1. manganese zinc sulfide (MnZnS2) (Cm, No. 8), (010) plane strained biaxially by -1%: HSE06 largest atomic spin magnetic moment 4.339 μ_B
2. Si7C (P-43m, No. 215): PBE lattice constant a 5.194 Å, density 2.471 g/cm^3, mean distance to the closest neighbouring atom 2.138 Å
3. indium yttrium aluminum nitride (In2YAlN4) (P3m1, No. 156): PBE (remark: doubtful) one-third of the trace of the high-frequency dielectric tensor 7.602
4. PbSe, sheet, +4.8% biaxial strain in its plane: optB88-vdW calculated direct band gap 1.540 eV
5. tungsten hafnium carbide (WHfC2) (R-3m, No. 166): PBEsol density of states N(E) averaged over approximately EF ± 0.2 eV 0.275 states/eV per atom, average Fermi velocity 6.250 10⁵ m/s
6. scandium lead zirconium oxide (Sc2PbZrO6) (Pmn2_1, No. 31), under uniaxial strain of +4.5% in the [100] direction: HSE06 calculated direct band gap 4.502 eV
7. In2AlAsSb2 (P3m1, No. 156): PBEsol+D3(BJ) formation enthalpy -0.06 eV atom⁻¹
8. zinc bismuth telluride (ZnBi2Te4), 2D slab, isotropic in-plane strain of +2.4%: LDA hole conductivity effective mass (directional harmonic mean) 0.378 mₑ, strain energy 8.010 meV atom⁻¹, average in-plane stress σ2D (+ tensile, − compressive) 2.270 N/m
9. thallium oxide (Tl2O), 2D slab, isotropic in-plane strain of +3%: HSE06@PBE CBM depth below vacuum 3.62 eV
10. indium silver oxide (In3Ag5O4) (C2/m, No. 12), under 5 GPa pressure: PBEsol cell volume per atom 15.6 A^3/atom
11. copper telluride (Cu2Te) (Fm-3m, No. 225): PBE cell volume per atom 19.6 A^3/atom
12. KCo2Se2 (I4/mmm): SevenNet-0 (machine-learned potential) cell volume per atom 20.2 A^3/atom